DFT results

MgCdH3F (space group Amm2) was studied in GGA-PBEsol, where its average electron effective mass equals 0.39 m0.
high cristobalite (O2Si) (-2.4% uniaxial strain along [111]) was studied in Vashishta (force field), where its energy difference ΔE with respect to the unstrained lattice equals 1.993 meV per atom and its uniaxial normal stress (compression negative) equals -1.495 GPa.
Within r2SCAN meta-GGA, HgS4V2 (space group Fd-3m, no. 227) is found to have a total magnetic moment per atom of 0.57 μ_B/atom.
CoMnP (space group P-62m, no. 189) was studied in SevenNet-l3i5 (machine-learned potential), where its incompressibility equals 128 GPa.
LiNaNbO6Ta (space group R3, no. 146) was studied in revPBE, where its atomic volume equals 12.0 Å³ per atom.
cubic CsPbBr3 (space group Pm-3m) (+2% biaxial strain in the (111) plane) was studied in GGA-PBE, where its lattice parameter along the a axis equals 6.037 Å, its D_calc equals 4.382 g cm⁻³, its average nearest-neighbour interatomic distance equals 3.256 Å, its min. Pb–1NN distance equals 3.018 Å, its maximum first-shell bond length around lead equals 3.018 Å and its out-of-plane strain ε_⊥ for the (111) orientation equals -2.518 %. When unstrained CsPbBr3 (cubic perovskite, Pm-3m) is measured, a = 5.874 Å. When unstrained CsPbBr3 (orthorhombic, Pnma) is measured, the density is 4.86 g/cm³.
Within r²SCAN+D3(BJ), BiSb3Se3Te3 (space group R3m, no. 160) (-1.5% biaxial strain in the (001) plane) is found to have an out-of-plane strain ε_⊥ for the (001) orientation of 1.596 %.
Within rev-vdW-DF2+U, cubic perovskite F3KMn (spins alternating (111) planes) is found to have a computed band gap of 4.04 eV.